Computed values

Ga2AlPAs2 (space group C2), Si substituting for Al, 1 in 6 by GGA-PBEsol → calculated widest band gap in the vicinity of the Fermi level 1.021 eV, calculated E_gap (HOMO-LUMO) 0.000 eV
ordered Ga₀.₅Al₀.₅N (100) surface (space group Pca2₁, No. 29), 10.9 Å thick by DFT-LDA → ionization potential (IP) 5.94 eV
Ta₃Ru intermetallic (space group Pm3̄n, No. 223), Mn_Ru center, site fraction 1/8 by r²SCAN → substitutional energy 1.50 eV
BiSbOS₂ (space group Cmme, No. 67), N_S center (4-fold site), site fraction 1/12 by r2SCAN+D3(BJ) (remark: doubtful) → substitutional energy 3.18 eV